Computed values

rev-vdW-DF2 predicts that CH3NCH2(ads) on Ni2Al3(10-11) with Al termination (remark: this method missed its lab check on binding energies) has a harmonic Gibbs free energy of adsorption at 10 Pa and 200 °C of -1.16 eV, a harmonic Gibbs free energy of adsorption at 10 Pa and 300 °C of -0.88 eV and a harmonic Gibbs free energy of adsorption at 10 Pa and 400 °C of -0.61 eV.
r2SCAN gives a pair made of a nitrogen monovacancy and hydrogen at an interstitial site in cubic BN (charge 0, C3v symmetry, local vibrational mode: the only one, mainly a stretch of B-H) a harmonic frequency shift on replacing the defect's hydrogen with deuterium of -863.6 cm^-1, a H/D wavenumber ratio in the harmonic approximation on deuteration of the defect of 1.364 and a harmonic isotope shift for ¹¹B → ¹⁰B at a B atom 1.10 Å from the defect's H of 11.0 cm^-1.
r2SCAN predicts that an O atom (bonded to 2 In and 1 Zn; 3.18 Å from the defect) at an O vacancy (charge +2; the missing O was bonded to 2 In and 1 Ga; nearest metals Ga at 1.8 Å, In at 2.4 Å, In at 2.6 Å, Zn at 3.2 Å and In at 3.5 Å) in amorphous In-Ga-Zn-O (In:Ga:Zn = 5:1:6) (remark: not checked against measurements; a learned potential made the glass; without the cell's charged background, about 0.2 eV higher per unit of positive charge; with the core hole its sign may differ) has an initial-state contribution to the O 1s binding energy shift from the average over O atoms in the defect-free film of 0.72 eV and an initial-state ΔBE(O 1s) vs. the same atom without the defect of 0.34 eV.
harmonic transition-state theory on rev-vdW-DF2 predicts that the reaction HCHO* → HCO* + H* on Ru(0001) precovered with 1.9 (EtCp) per nm² (1.59 nm² cell) (remark: this method missed its lab check on clean surfaces' barriers) has a log10 of the rate constant of the forward reaction in s⁻¹ at 200 °C of 12.7, a log10 of the rate constant of the forward reaction in s⁻¹ at 300 °C of 12.8 and a log10 of the rate constant of the forward reaction in s⁻¹ at 400 °C of 12.9.
RPBE//rev-vdW-DF2 predicts that the reaction HCOOH* → COOH* + H* on Mo(321) precovered with 10.8 F per nm² (1.11 nm² cell) (remark: the reactant is unbound in this method, so this means little) has an intrinsic activation energy of the surface step, from the adsorbed reactant of 0.91 eV.
r2SCAN molecular dynamics predicts that one impact of a neutral 50 eV Ar atom on hydroxylated monoclinic HfO2(001), with 7.6 bridging OH per nm², after adding 7.6 HF per nm² (incident along the normal, aimed at a point 0.1 Å from the highest Hf atom, on a line that passes 0.70 Å from F at the top and 1.99 Å from H at the top, slab at 0 K, depths below the host's highest atom, negative above it) (remark: one trajectory, not a mean) has a depth coordinate of the projectile at time 0.8 fs of -3.19 Å, a depth coordinate of the projectile at time 5 fs of -2.54 Å, a depth coordinate of the projectile at time 9.2 fs of -1.89 Å, a depth coordinate of the projectile at time 13.4 fs of -1.27 Å, a depth coordinate of the projectile at time 16.1 fs of -0.93 Å and a depth coordinate of the projectile at time 19.1 fs of -0.62 Å.
ωB97M-V//ωB97X-D3(BJ) gives gas-phase abstraction from HfCl4 by GeH3 to form HfCl3 and GeH3Cl (remark: this method missed its lab check on transition metals' reaction enthalpies; strong spin-orbit coupling is left out) a ΔH of reaction at 298 K of 89.6 kJ/mol, a Gibbs free energy change for the reaction at 100 °C and 1 bar of 84.7 kJ/mol, a Gibbs free energy change for the reaction at 200 °C and 1 bar of 83.6 kJ/mol, a Gibbs free energy change for the reaction at 300 °C and 1 bar of 82.5 kJ/mol and a Gibbs free energy change for the reaction at 400 °C and 1 bar of 81.5 kJ/mol.
r2SCAN with half a core hole gives an O atom (neighbours Zn at 2.01 Å (which has 4 O), Zn at 2.02 Å (4 O), In at 2.07 Å (4 O), Zn at 2.13 Å (5 O); 2.55 Å from the defect) at an O vacancy (charge 0; the missing O was bonded to 3 In and 2 Zn; nearest metals In at 1.5 Å, Zn at 2.2 Å, Zn at 2.3 Å, In at 2.6 Å and In at 2.6 Å) in non-crystalline In-Zn oxide of metal composition In:Zn = 1:5 (smeared by 1 eV, energy axis anchored to the peak position measured for ZnO) (remark: such values missed their lab check; a learned potential made the glass) an O K-edge absorption onset at a cross section of 0.25 Mb of 531.00 eV, a center of mass of the O K-edge XAS spectrum between 528 and 548 eV of 538.20 eV and an energy position E_max of the only O K-edge XAS maximum of 536.6 eV.
B2GP-PLYP-D3(BJ)//ωB97X-D3(BJ) gives gaseous Cu(hfac)2 (name: bis(hexafluoroacetylacetonato)copper) (remark: not checked against measurements) a vertical ionisation energy (VIE) of 10.16 eV, an electron affinity (adiabatic) of 3.48 eV and a vertical photodetachment energy of the anion of 4.67 eV.
r2SCAN gives an O atom (neighbours Ga at 1.82 Å (which has 4 O), Ga at 1.83 Å (4 O), Ga at 2.18 Å (5 O); 2.43 Å from the defect) at an O vacancy (charge +2; the missing O was bonded to 3 Ga; nearest metals Ga at 1.9 Å, Ga at 2.1 Å, Ga at 2.4 Å, Ga at 3.5 Å and Ga at 3.5 Å) in amorphous Ga2O3 (remark: such values missed their lab check; a learned potential made the glass) a ¹⁷O quadrupolar coupling constant C_Q of 6.85 MHz and a quadrupole asymmetry parameter η of 0.07.
HSE06 gives a pair made of a magnesium substitutional on silicon and oxygen at an interstitial site in 4H-SiC (P63mc) (4H polytype, charge +1, spin 1/2, on the quasi-cubic site of Si, about C1 symmetry, nucleus: Si with 4 C at 1.86 to 1.88 Å, 1.86 Å from the atom with the most spin, the higher in isotropic coupling's size of 2 such) (remark: the isotropic part lacks core polarization) a ²⁹Si isotropic hyperfine coupling constant of 30.0 MHz and a ²⁹Si anisotropic hyperfine parameter b (with A∥ = a + 2b) of 0.66 MHz.
PBEsol on HSE06 geometries predicts that S on O's site next to interstitial Na in α-quartz SiO2 (P3221) (charge 0, spin 1/2, about C1 symmetry, nucleus: Si with 4 O at 1.59 to 1.62 Å, 3.14 Å from the atom with the most spin) has a spin density integrated over the atom's Voronoi cell of 0.014 electrons.
r2SCAN predicts that a Zn atom (bonded to 4 O and 1 H; to 4 O without the defect; 1.82 Å from the defect) at interstitial H (charge -1; as H on metal; nearest metals Zn at 1.7 Å, Zn at 1.8 Å, Ga at 3.0 Å, Ga at 3.1 Å and Ga at 3.1 Å) in amorphous Ga-Zn oxide (Ga:Zn = 1:1) (remark: not checked against measurements; a learned potential made the glass; usually not the lowest form at this charge; without the cell's charged background, about 0.2 eV higher per unit of positive charge; with the core hole its sign may differ) has an initial-state contribution to the Zn 1s binding energy shift from the average over Zn atoms in the defect-free film of -0.12 eV and an initial-state ΔBE(Zn 1s) vs. the same atom without the defect of -0.19 eV.
LAK on r2SCAN geometries gives a Ga atom (bonded to 4 O; 2.94 Å from the defect) at an O vacancy holding one H (charge +1; as H on metal; the missing O was bonded to 3 Ga; nearest metals Ga at 1.7 Å, Ga at 2.0 Å, Ga at 2.3 Å, Ga at 3.3 Å and In at 3.5 Å) in non-crystalline In-Ga oxide of metal composition In:Ga = 1:1 (remark: such values missed their lab check; a learned potential made the glass; the sign means little, as η is near 1) a ⁷¹Ga QCC (C_Q) of 13.8 MHz.
r2SCAN gives an O atom (bonded to 3 Ga; 3.72 Å from the defect) at interstitial H (charge -1; as a hydroxyl; nearest metals Ga at 2.4 Å, Ga at 2.5 Å, Ga at 2.5 Å, Ga at 2.6 Å and Zn at 2.6 Å) in amorphous Ga-Zn oxide (Ga:Zn = 5:1) (remark: not checked against measurements; a learned potential made the glass; metals trap two of the electrons; includes a lasting rearrangement of the glass; without the cell's charged background, about 0.2 eV higher per unit of positive charge; with the core hole its sign may differ) an initial-state contribution to the O 1s binding energy shift from the average over O atoms in the defect-free film of 0.22 eV and an initial-state ΔBE(O 1s) vs. the same atom without the defect of 0.10 eV.
r2SCAN+rVV10 predicts that a single Ti adatom on monolayer WS2 under 3% of biaxial tension (remark: this method missed its lab check on barriers; may depend on the cell and k-mesh) has an adatom migration barrier for hopping in the most favourable direction of 0.454 eV.
HSE06 on r2SCAN geometries gives an O atom (bonded to 1 In, 2 Ga and 1 Zn; 3.77 Å from the defect) at interstitial H (charge -1; as a hydroxyl; nearest metals Zn at 2.6 Å, In at 2.7 Å, Ga at 3.4 Å, Ga at 3.5 Å and Zn at 3.6 Å) in InGaZnO4 (amorphous, low density, 5.24 g/cm³) (remark: such values missed their lab check; a learned potential made the glass; metals trap two of the electrons, and in HSE06 such forms are almost never as stable as charge +1; includes a lasting rearrangement of the glass) a ¹⁷O quadrupolar coupling constant C_Q of -3.57 MHz.
HSE06 predicts that a pair made of a fluorine substitutional on nitrogen and an iron substitutional on gallium in wurtzite GaN (P63mc) (charge +2, spin 5/2, about Cs symmetry, nucleus: Ga with 4 N at 1.93 to 1.96 Å, 3.2 Å from the atom with the most spin, mean of 2 alike, the lower in isotropic coupling's size of 2 such) has a CQ(⁶⁹Ga) of -9.17 MHz, a η of 0.86, a spin density integrated over the atom's Voronoi cell of 0.011 electrons, a s contribution to the site's PAW-sphere spin magnetisation of 0.002 electrons, a local p-channel spin population (PAW-sphere projection) of 0.006 electrons and an atomic d spin population ρd (PAW sphere) of 0.004 electrons.
rev-vdW-DF2 predicts that an ordered monolayer of the alkyne C20H38 (R-C≡CH → RCC* + ½ H2, R = octadecyl) on bare (111)-oriented silver surface (areal density 4.63 nm⁻², 1-molecule supercell) (remark: this kind of calculation missed its lab check) has a film thickness from the topmost atom of the uncoated substrate to the topmost atom of the monolayer, ignoring hydrogen of 20.4 Å.
optB86b-vdW on r2SCAN geometries predicts that rhodium at an interstitial site in cubic molybdenum silicide (Mo3Si) (Pm-3n) (remark: not checked against measurements) has an E_sol(Rh) vs. bulk Rh of 5.71 eV.
HSE06 ΔSCF on r2SCAN geometries predicts that an In atom (neighbours O at 2.12, 2.15, 2.18, 2.21 and 2.22 Å; H at 1.80 Å; nearest metal In at 3.00 Å; 1.8 Å from the defect) at an O vacancy with one H 4.0 Å away (charge -1; as H on metal; the missing O was bonded to 4 In; the metals nearest to the vacant site are In at 1.7 Å, In at 1.9 Å, In at 2.0 Å, Zn at 3.7 Å and Ga at 3.8 Å) in amorphous In-Ga-Zn-O (In:Ga:Zn = 4:1:1) (remark: not checked against measurements; a learned potential made the glass; metals trap two of the electrons, and in HSE06 such forms are almost never as stable as charge +1; without the cell's charged background, about 0.2 eV higher per unit of positive charge) has an In 3d core-level binding energy shift relative to the In average in the defect-free film of -0.18 eV.
LAK on r2SCAN geometries gives a Zn atom (bonded to 4 O; 2.95 Å from the defect) at an O vacancy (charge +2; the missing O was bonded to 1 Ga and 2 Zn; nearest metals Zn at 2.1 Å, Zn at 2.1 Å, Ga at 2.5 Å, Zn at 2.9 Å and Zn at 3.3 Å) in amorphous Ga-Zn oxide (Ga:Zn = 1:2) (remark: such values missed their lab check; a learned potential made the glass; includes a lasting rearrangement of the glass) a ⁶⁷Zn NQCC (C_Q) of 21.0 MHz.
r2SCAN-D4/SMD//B3LYP-D4 with no outer waters gives the aqueous conversion of [Fe(C2H3O2)3(H2O)3] (octahedral, sextet, ligand bound by 3 carboxyl O) to [Fe(C2H3O2)3(H2O)2] (pentagonal bipyramidal, sextet, ligand bound by 5 carboxyl O) (balanced by liquid water; ligand, in any protonation state: acetate) (remark: not checked against measurements) a standard Gibbs energy change (ΔG°, 25 °C) of 12.1 kJ/mol.
rev-vdW-DF2 with spin-orbit coupling predicts that an antiparallel bilayer of H-WTe2 on SnS2 in AbC AcA stacking (sites lettered from the bottom, anions in capitals, strained to a common lattice) (remark: not checked against measurements; rough, as the gap is nearly or fully closed) has an absolute K-point VBM position (referenced to the vacuum above) of -4.739 eV, a wavefunction weight on layer 1 from the bottom at the valence band edge Ev of 3 %, a wavefunction weight on layer 2 from the bottom at the valence band edge Ev of 97 %, a M-valley conduction band edge Ec relative to the vacuum level on the upper side of -4.771 eV, a proportion of the conduction-band-edge state localised in layer 1 from the bottom of 89 % and a proportion of the conduction-band-edge state localised in layer 2 from the bottom of 11 %.
TASK on r2SCAN+rVV10 geometries predicts that P-doped 2H-WSe2 (P63/mmc) with 2.08% of Se sites substituted (6.7×10²⁰ cm⁻³) (bulk layered compound, periodic impurities in the neutral charge state, lattice vectors from r2SCAN+rVV10 before doping, SOC off) (remark: the same calculation in HSE06 missed its lab check; the sampled k-points may miss some valleys) has an optical effective mass of the undoped host with the same number of holes in a jellium background of 0.817 m_e and an unscreened plasma frequency ħω_p (undoped host, same hole density, compensating jellium) of 1.06 eV.
PBE0-D4//rev-vdW-DF2 gives the sublimation 1/2 Al2(CH2SiMe3)4(OiPr)2(s) → AlC11H29OSi2(g) (CH2SiMe3 has SMILES C[Si](C)(C)[CH2-]) (molecular solid, P-1, 2 f.u. per primitive cell, assumed isostructural with the indium analogue) (remark: the same calculation in rev-vdW-DF2 missed its lab check on differences between like compounds) a sublimation energy excluding zero-point and thermal contributions of 189.9 kJ/mol and a latent heat of sublimation at 298 K, estimated by subtracting 2RT from the static energy of 184.9 kJ/mol.
HSE06 predicts that a strontium substitutional on germanium in cristobalite-like GeSe2 (I-42d) (remark: a further charge may be stable) has a highest stable charge state of 2 e and a lowest stable charge state of -2 e.
r2SCAN predicts that an O dangling bond (backed by one Si) with added H near the interface of SiO2 on Si(001) under 1.5% biaxial compression (5.4 angstroms inside the SiO2 (amorphous) from interface 1) (remark: one site in one model; shallow levels aren't counted; a lower structure may be missing) has a charge state stable for all Fermi levels in the Si band gap of 0.00 e.
RPBE gives an isolated Sn adatom at the B-type step (triangular microfacet) on Hf(0001) (remark: the same calculation in r2SCAN+rVV10 missed its lab check on barriers) an upper-terrace surface diffusion activation energy, hop mechanism of 0.232 eV, an excess energy of the hop-down transition state over the terrace-hop transition state of 0.681 eV and an Ehrlich–Schwöbel barrier via atomic exchange (saddle-point energy at the step minus that on the terrace) of -0.006 eV.
PBEsol predicts that diffusion of the pair of substitutional Mn and a vacancy on Ni sites along the (110) twin boundary in MnP-type NiSi (remark: not checked against measurements) has an E_segr vs the same defect in bulk NiSi (<0 = bound) of -0.44 eV.
PBEsol on r2SCAN geometries predicts that osmium at an interstitial site in trigonal niobium nitride (Nb2N) (P-31m) (remark: not checked against measurements) has an E_sol(Os) vs. bulk Os of 5.46 eV.
r2SCAN+rVV10 predicts that one H2S molecule on free-standing monolayer 1H-MoS2 with a hole of one ring (three Mo and three S columns) (dissociated and chemisorbed) (remark: one such state, which may not be the lowest) has a greatest distance by which a membrane atom is displaced of 0.44 Å, a total spin magnetic moment of 0.00 μB, a largest absolute site moment pointing against the main moment, in its PAW sphere of 1.58 μB and a largest site-projected magnetic moment, absolute value within its PAW sphere of 1.58 μB.